Simulation summary

Q: What does PBEsol give for randomly placed Cl atoms on Co sites in CoSi2 in Fm-3m (2.9 per 100 lattice sites, or 9% of the Co sites) (remark: many defects may have changed form on relaxing)?
A: The volumetric mass density is 4.84 g/cm³ and the relative volume difference from the pristine crystal with the same number of sites (uncertain by 0.5 percentage points or more) is 3.4 %.

Q: What does PBEsol give for randomly placed Sb atoms on Mo sites in Mo in Im-3m (3.0 per 100 lattice sites)?
A: The volumetric mass density is 10.5 g/cm³ and the relative volume difference from the pristine crystal with the same number of sites (uncertain by 0.5 percentage points or more) is 0.8 %.

Q: What does r²SCAN+rVV10 give for HfO2 in the tetragonal P42/nmc structure with Ho replacing 6.25% of the cations, charge-balanced by vacancies on 1.56% of the O sites (no applied stress, one SQS realization with cell contents Hf30Ho2O63)?
A: The crystallographic density is 10.494 g/cm³ and the effective IR-active phonon frequency is 169 cm-1.

Q: What does rev-vdW-DF2 give for solid Lu(C14H26NO2)3 (C14H26NO2 has SMILES COCCN=C(C=C([O-])C(C)(C)C)C(C)(C)C) (molecular solid, space group: P21/c, formula units per primitive cell: 4, packing: hypothetical, from the Er analog)?
A: The dens. is 1.304 g/cm³ and the unique-axis lattice constant is 26.904 Å.

Q: What does PBEsol give for a-Ni3Al (melt-quenched, collinear ferromagnetic initialisation) (remark: a learned potential made the glass)?
A: The mass-to-volume ratio m/V is 7.47 g/cm³ and the volume change from the Pm-3m crystal with as many atoms (uncertain by 0.5 points or more) is 4.0 %.

Q: What does r²SCAN+rVV10 give for polar orthorhombic (Pca21) ZrO2 with Sn on 6.25% of the cation sites ((001) film at -2% biaxial strain, one quasi-random Zr30Sn2O64 cell)?
A: The crystallographic density is 6.291 g/cm³ and the effective IR-active phonon frequency is 324 cm-1.

Q: What does PBEsol give for randomly placed Ag atoms on Al sites in Al in Fm-3m (5.8 per 100 lattice sites)?
A: The volumetric mass density is 3.24 g/cm³ and the relative volume difference from the pristine crystal with the same number of sites (uncertain by 0.5 percentage points or more) is 0.1 %.

Task: estimate the PBEsol result for randomly placed Mo atoms on Rh sites in cubic Rh (rhodium) in Fm-3m (c = 5.8/100 per lattice site).
Answer: volumetric mass density 12.6 g/cm³ and relative volume difference from the pristine crystal with the same number of sites (uncertain by 0.5 percentage points or more) 0.7 %

Q: What does r²SCAN+rVV10 give for P42/nmc-phase ZrO2 whose cation sites are 3.12% Al and whose anion sites are 1.56% Cl (no applied stress, one SQS realization with cell contents Zr31AlO63Cl)?
A: The crystallographic density is 5.976 g/cm³ and the effective IR-active phonon frequency is 208 cm-1.

Task: estimate the r²SCAN+rVV10 result for a-GeSe (from 5 simulation cells, each containing 104 atoms) (remark: a learned potential made the glass).
Answer: density 4.74 g/cm³

Task: estimate the PBEsol result for randomly placed Mo atoms on W sites in hexagonal WC (tungsten carbide) in P-6m2 (defect-to-lattice-site ratio 11.8:100, corresponding to 24% of the tungsten positions).
Answer: volumetric mass density 14.2 g/cm³ and relative volume difference from the pristine crystal with the same number of sites (uncertain by 0.5 percentage points or more) -0.2 %

Task: estimate the r²SCAN+rVV10 result for polar orthorhombic (Pca21) ZrO2 with Mg on 6.25% of the cation sites and W on 6.25% of the cation sites (no applied stress, one SQS realization with cell contents Zr28Mg2W2O64).
Answer: crystallographic density 6.177 g/cm³ and effective IR-active phonon frequency 299 cm-1

Task: estimate the PBEsol result for randomly placed Ge atoms on Ta sites in Ta in Im-3m (12.0 per 100 lattice sites).
Answer: volumetric mass density 16.1 g/cm³ and relative volume difference from the pristine crystal with the same number of sites (uncertain by 0.5 percentage points or more) -1.5 %